First-principles data

crystal & space group & system & method & remark & result \\
\hline
BaNaMg2In2 & P-3m1 & on the lattice of BaCaMg2In2 & DFT (PBEsol) & - & ρ$_{ph}$(300 K) in the ab plane 42.02 μΩ-cm; c-axis ρ$_{e}$-ph at 300 K 98.53 μΩ-cm; electron-phonon mass enhancement parameter λ 0.624; electronic mean free path ℓ at 300 K 3.955 nm \\
Cu$_{2}$CdIn$_{2}$Se$_{5}$ & No. 8 & - & SCAN0 & - & theoretical VBM–CBM gap 1.38 eV \\
ZrNbAl$_{4}$ & No. 191 & - & HSE06 hybrid DFT & - & formation energy per atom -0.34 eV atom⁻¹ \\
Au$_{2}$Al$_{2}$Se$_{3}$Te & No. 5 & - & DFT-LDA & - & formation energy per atom -0.40 eV atom⁻¹ \\
ordered Mg$_{0.5}$Cd$_{0.5}$ & No. 123 & - & AM05 & - & D(E) averaged from about 0.2 eV below to about 0.2 eV above E$_{F}$ 0.337 states/eV per atom; intraband plasma frequency ω$_{p}$ (isotropic average) 8.838 eV; intraband plasma energy for polarisation parallel to the basal plane 8.557 eV; intraband plasma frequency ω$_{p}$ (E ∥ c) 9.375 eV; orientationally averaged ρλ figure of merit 8.853 10⁻¹⁶ Ω m²; basal-plane ρλ 9.400 10⁻¹⁶ Ω m² \\
CdBe4S2Se3 & Imm2 & - & r2SCAN meta-GGA & - & conduction-band effective mass 0.45 mₑ \\
MnZn$_{3}$O$_{4}$ & No. 215 & - & rigid-ion Morse (force field) & - & Voigt–Reuss–Hill shear modulus 31.36 GPa; Young's modulus (Voigt–Reuss–Hill average) 87.23 GPa; highest phonon frequency at q = 0 for the cell used in the calculation 605.8 cm-1; enthalpy of mixing ΔH$_{mix}$ from the F$\bar{4}$3m end members ZnO and MnO 5.907 meV atom⁻¹; polycrystalline Poisson's ratio ν (Hill average) 0.391; longitudinal sound velocity v$_{l}$ (polycrystalline) 5.699 km s⁻¹ \\
Ba4Hf3O10 & I4/mmm & at 8 GPa & r²SCAN0 & - & theoretical smallest valence-to-conduction band gap at the same k-point 6.450 eV \\
CaSnWO6 & P312 & - & MS-PBEl & - & average volume per atom 13.9 Å^3/atom \\
Sc$_{5}$InN$_{6}$ & No. 164 & - & HSE06 hybrid DFT & doubtful: it includes the strain energy of another functional's geometry & formation energy per atom -1.72 eV atom⁻¹ \\
BaAlGaO$_{4}$ & No. 1 & - & HSE06 hybrid DFT & doubtful & hole effective mass (harmonic mean over directions) 4.636 mₑ \\
BaCaCdO3 & Cmcm & - & SevenNet-l3i5 (machine-learned potential) & - & average volume per atom 18.9 Å^3/atom \\